DFT results

Nb3Au (Pm-3n), Sb substituting for Nb, 4.17% Sb / DFT-HSE06 / density of states within about 0.4 eV of the Fermi energy 0.831 states/eV per atom
SrNiGe2 (Cmmm), (100) surface, 4.1 Å film / DFT-r2SCAN / density of states within about 0.2 eV of the Fermi energy 0.539 states/eV per atom
ScTi3, (001) film, about 9 Å thick ({0001} on the underlying hexagonal axes), with Sn for the outermost Sc / DFT-r2SCAN / net magnetic moment μ 0.38 Bohr magnetons per atom
rhombohedral double perovskite TaBiBa2O6, substitutional silver on the bismuth site, 1 out of 4 / DFT-r2SCAN / ΔE_sub 3.11 eV
GaZn3La2Ge4 (C222), substitutional potassium on the lanthanum site, 1 out of 6 / DFT-PBEsol / ΔE_sub 1.54 eV
Sn2Au3Mg8 (Cmmm), (1 1 0) face, 7.6 Å thick layer / r2SCAN+D3(BJ) / density of states within about 0.2 eV of the Fermi energy 0.463 states/eV per atom
Ni2InGa2 (P-3m1), (10-10) surface, 11.0 Å film / DFT-r2SCAN / E_vac − EF 4.76 eV
Al2AgNi (P4/mmm), substitutional cobalt on the nickel site, 1 out of 8 / DFT-HSE06 (remark: doubtful) / density of states within about 0.4 eV of the Fermi energy 0.230 states/eV per atom
Ti2Sn3S6Se4 (C2/m), sheet, 2 layers / vdW-DF-cx / density of states within about 0.2 eV of the Fermi energy 0.183 states/eV per atom
GaPbF5 (C2/c) / DFT-HSE06 (remark: doubtful: it includes the strain energy of another functional's geometry) / formation energy -2.63 eV per atom
Al6AgSr (P4/mmm), neutral silver vacancy, supercell size: 32 atoms / OFR2 / density of states within about 0.4 eV of the Fermi energy 0.295 states/eV per atom
Sc6Ge2PTe3 (C2/m), (0 1 0) face, 17.7 Å thick layer / DFT-PBEsol / E_vac − EF 4.04 eV
W2Ta3N5 (Amm2), neutral tantalum vacancy (site 3 of 3), supercell size: 50 atoms / r2SCAN+SOC / density of states within about 0.4 eV of the Fermi energy 0.265 states/eV per atom
Co4NbSc (F-43m) / optB86b-vdW / density of states within about 0.4 eV of the Fermi energy 1.295 states/eV per atom
WRuO5 (Pmma), neutral oxygen vacancy (next to 2 Ru and 1 W), supercell size: 28 atoms / DFT-HSE06 / density of states within about 0.4 eV of the Fermi energy 0.099 states/eV per atom
Sn3Ca9O2 (P-3m1), substitutional strontium on the calcium site (14-fold site), 1 out of 18 / SevenNet-0 (machine-learned potential) / ΔE_sub 0.25 eV